Computed values

compound  case  method  shortest bond from adsorbate W to surface Ru [angstrom]
WCl6/(2×2)-O/Ru(0001) with a quarter monolayer of hcp-site O  coverage 0.99 per nm², reacted: split into WCl4 (on O and Ru) and 2 × Cl (on Ru), 2 W-Cl bonds opened  rev-vdW-DF2  2.54